compound & space group & method & remark & ΔE$_{f}$ [eV atom⁻¹] \\
\hline
Pd$_{2}$In$_{2}$Sn & P$\bar{3}$m1 & DFT-LDA & doubtful: it includes the strain energy of another functional's geometry & -0.47 \\
Pt$_{3}$Au & P$\bar{6}$m2 & r²SCAN & - & 0.05 \\